Computed values

## α-quartz SiO$_2$(10-10) with 7.6 vicinal silanols per nm², etch step (*O)Si(OH)3 + H2O(g) + H2O(g) → *OH + H2O(g) + Si(OH)4(g) (H2O breaking the last Si-O back bond, with a second H2O as the proton's relay; once the site has reacted with 2 H2O), 1.31 nm² surface cell
HSE06-D3(BJ)//r2SCAN+rVV10 with a ωB97M-V cluster correction results
remark: not checked against measurements; other bonds change too
ΔE$_{rxn}$ with reactants and products at infinite separation: 0.98 eV
reaction energy from separated reactants to adsorbed products: -0.76 eV

## CCHCHCO* dissociation into CHCHC* and CO* on Pt(111)
RPBE//rev-vdW-DF2 results
remark: not checked against measurements
reaction energy for separately adsorbed reactants and products: -0.19 eV

## formation of O$_2$* and O* from O$_3$* on the Ir(111) slab with EtCp preadsorbed at a surface density of 1.2 nm⁻², surface cell area 1.61 nm²
RPBE//rev-vdW-DF2 results
remark: not checked against measurements; an adsorbed state may be short-lived; it may split as it lands
reaction energy for separately adsorbed reactants and products: -1.93 eV

## Zr(CH$_3$)Cl$_3$* + H* → ZrCl$_3$* + CH$_4$* step on Al-terminated ZrAl$_3$(110) with the D0₂₃ structure
r2SCAN+rVV10//rev-vdW-DF2 results
remark: this method puts whole depositions too far uphill
reaction energy for separately adsorbed reactants and products: 0.49 eV

## Rh(cod)* + O* → Rh* + cyclo[CH(O)CH$_2$CH$_2$CHCHCH$_2$CH$_2$CH]* on Rh(100), cod: 1,5-cyclooctadiene
r2SCAN+rVV10//rev-vdW-DF2 results
remark: this method puts whole depositions too far uphill
reaction energy for separately adsorbed reactants and products: 0.55 eV

## HfH(NH$_2$)Cl$_2$(a) → Hf(NH$_2$)Cl$_2$(a) + H(a) on HfN(100)-Hf/N
r2SCAN+rVV10//rev-vdW-DF2 results
remark: this method puts whole depositions too far uphill
reaction energy for separately adsorbed reactants and products: 1.01 eV

## LaF3(0001), ligand transfer F* + HI → I* + HF, which hands I to a top La atom (originally bonded to 9 F), 1.33 nm² cell
ωB97M-V//r2SCAN+rVV10 results
remark: not checked against measurements; other bonds change too
ΔE$_{rxn}$ from the most strongly bound state found to the separated products: 0.61 eV

## amorphous WO$_3$ network, reaction W-O + HF → W-F + H-O of one molecule with one W-O bond, attack on W bonded to 6 O, cleaving one typical 1.94 Å bond to O that bridges 2 W at 121°
r2SCAN on r2SCAN+rVV10 geometries results
remark: the same calculation in r2SCAN+rVV10 missed its lab check on reaction energies; a learned potential made the glass; its cells are open ones, with large voids; the search is unsure in glasses with a metal; the attacked bond doesn't fully break
energy of the product minus that of the free molecule plus the empty glass: 0.32 eV